SnSiGe2 (Pm, #6), +1.5% biaxial strain in the (100) plane | r2SCAN | calculated VBM–CBM gap: 0.0 eV
PbZrBa2O6 (P4/mmm, #123) | HSEsol | calculated VBM–CBM gap: 1.4 eV
Ge3C (C2/m, #12) | GFN1-xTB (tight binding) | calculated VBM–CBM gap: 0.0 eV
ZnMgSSe (P3m1, #156), at 6 GPa | r2SCAN | calculated VBM–CBM gap: 2.8 eV